We ran r2SCAN+rVV10 on Ba2PdAg3Bi4 (space group P-4m2) and found that its volume-normalized absorption cross section of a small nanosphere in water (400–700 nm) is 19 μm²/μm³ and its volume-normalized absorption cross section of a small nanosphere in water (700–1350 nm) is 9.8 μm²/μm³.
When BiScS2 (space group P3m1) is calculated with r2SCAN+rVV10, the partial DOS of Bi 6s states at E_F per eV and Bi atom is 0.014, the partial DOS of Bi 6p states at E_F per eV and Bi atom is 0.46, the partial DOS of Sc 3d states at E_F per eV and Sc atom is 0.039 and the partial DOS of S 3p states at E_F per eV and S atom is 0.017.
When C10H18O4S2 (space group P2_1/c) is calculated with r2SCAN+rVV10, the number of electrons in occupied 3p states per S atom is 1.9 and the occupied S 3p band centre relative to the VBM is -6.60 eV.
When ScCrRh6 (space group P4/mmm) is calculated with r²SCAN, the total magnetic moment per atom is 0.00 μ_B/atom.